Simulation summary

At the rev-vdW-DF2 level, an ordered monolayer of the thiol C6H5F9S (R-SH → RS* + ½ H2, R = 1H,1H,2H,2H-perfluorohexyl) on adsorbate-free W(110) surface (2.36 molecules per nm², 1 per cell) (remark: this kind of calculation missed its lab check; such changes were mostly too negative) shows a work function difference (coated minus uncoated) of -1.06 eV.
At the r2SCAN+rVV10 on rev-vdW-DF2 geometries level, an ordered monolayer of the thiol C8H18S (R-SH → RS* + ½ H2, R = octyl) on adsorbate-free Cu(111) surface (3.64 molecules per nm², 1 per cell) (remark: this kind of calculation missed its lab check; without the metal adatoms that real thiolates bind; such changes were mostly too negative) shows a work function difference (coated minus uncoated) of -1.05 eV.
At the r2SCAN+rVV10 on rev-vdW-DF2 geometries level, an ordered monolayer of the phosphonic acid C6H6F9O3P (R-PO(OH)2 → RPO3H* + H*, R = 1H,1H,2H,2H-perfluorohexyl, H* on a surface anion) on bare α-Al2O3(0001) (3.41 molecules per nm², 2 per cell) (remark: this kind of calculation missed its lab check; such changes were mostly too negative; protons moved, so the layer isn't quite the equation's product; includes a rearrangement of the surface) shows a coating-induced vacuum level shift without band bending of 2.16 eV.
According to r2SCAN+rVV10 on rev-vdW-DF2 geometries, an ordered monolayer of the amine C12H27N (R-NH2 → RNH2*, R = dodecyl) on bare m-HfO2(-111) surface (4.58 molecules per nm², 2 per cell) (remark: this kind of calculation missed its lab check; such changes were mostly too negative) has a coating-induced vacuum level shift without band bending of -2.73 eV.
At the rev-vdW-DF2 level, an ordered monolayer of the phosphonic acid C12H27O3P (R-PO(OH)2 → RPO3H* + ½ H2, R = dodecyl) on bare Mo(110) (4.09 molecules per nm², 2 per cell) (remark: this kind of calculation missed its lab check; such changes were mostly too negative) shows a work function difference (coated minus uncoated) of -2.53 eV.